Task: estimate the EV93 result for AuFe4V (F-43m) (remark: doubtful).
Answer: DOS near E_F (about ±0.4 eV) 0.680 states/eV per atom, spin polarisation near the Fermi level -13.64 % and maximum site-projected spin moment 2.029 Bohr magnetons

Q: What does DFT-LDA give for a (001)-oriented BiLaO4 surface (C2/c) (10.3 Å film)?
A: The electron affinity is 5.22 eV.